Calculated properties

Within DFT-PBEsol, Ba2CaRuO6 (Fm-3m) (remark: not the ground state) is found to have a wavenumber of the lowest-lying optical phonon at the Brillouin zone centre (negative if imaginary) of -57.76 cm^-1.

Within HISS, a (1 0 1)-oriented surface of tetragonal Ru2CoAl2 (I4/mmm) (9.0 Å slab) (remark: doubtful: it includes the strain energy of another functional's geometry) is found to have a surface energy σ of 2.6 J m-2.

A (010)-cut slab of CaPb2Te3 (approximately 10 Å thick, with Zn on the outermost Ca sites) was studied in DFT-HSE06, where its E_vac − E_VBM equals 4.8 eV.

Within vdW-DF-C09, a neutral Zr vacancy in a sheet of HfZrSSe3 (48-atom cell) is found to have an E_vac − E_CBM of 5.1 eV.

Within DFT-HSE06, a Hg substitutional on In (site 1 of 2) in tetragonal CsInBr3 (I4/mmm) (1 in every 6 substituted) is found to have a calculated maximum gap around the Fermi energy of 0.226 eV and a calculated HOMO-LUMO energy gap ΔEHL of 0.000 eV.

Within PET-MAD-S 1.6 (machine-learned potential), monoclinic Ag5Cu (Cm) is found to have a bulk elastic modulus of 90 GPa.

Within DFT-r2SCAN, a Li substitutional on Pb (site 4 of 7) in monoclinic Pb7S3SeTe3 (Cm) (1 in every 21 substituted) is found to have a calculated maximum gap around the Fermi energy of 0.806 eV and a calculated HOMO-LUMO energy gap ΔEHL of 0.000 eV.

majindeite (Mg2Mo3O8) was studied in DFT-HSE06 (remark: doubtful: this method may have relaxed the cell to another structure than the given one), where its formation energy per atom equals -2.2 eV per atom.

A (1 1 0)-oriented surface of tetragonal ordered PdIn0.5Al0.5 (P4/mmm) (4.3 Å slab) was studied in DFT-PBEsol, where its calculated electronic band gap equals 0.0 eV.

Within r²SCAN+rVV10, a neutral Mn vacancy (site 1 of 2) in Mn3FeNi12 (Cmmm) (32-atom cell, from the pure elements) (remark: doubtful: it includes the strain energy of another functional's geometry) is found to have an E_form of 3.2 eV.

An Ag substitutional on Mg in orthorhombic MgSO4 (Pmn21) (1 in every 4 substituted) was studied in AM05, where its calculated maximum gap around the Fermi energy equals 4.471 eV and its calculated HOMO-LUMO energy gap ΔEHL equals 0.000 eV.

The (100) surface of NbW8 (I4/mmm) (9.5 Å film) was studied in HSE12, where its workfunction equals 4.3 eV.

An Al substitutional on Ge in hexagonal Zr2Fe3Ge (P63/mmc) (1 in every 6 substituted) was studied in WC, where its DOS near EF (about ±0.4 eV) equals 0.680 states/eV per atom, its spin polarization near the Fermi level equals -5.33 %, its total spin magnetic moment of the cell equals 24.2 μB and its largest on-site spin moment equals 1.696 μB.

Within DFT-PBEsol, a neutral Ca vacancy in CaMgSn6 (P4/mmm) (32-atom cell) is found to have a DOS near EF (about ±0.4 eV) of 0.467 states/eV per atom.

The (100) surface of Ti5In2Bi (I4/mmm) (4.2 Å film) was studied in HISS (remark: doubtful: it includes the strain energy of another functional's geometry), where its surface energy σ equals 1.5 J m-2.

Within DFT-r2SCAN, the (010) surface of CsPbAs (R3m) (6.5 Å film) is found to have an E_vac − E_CBM of 2.4 eV.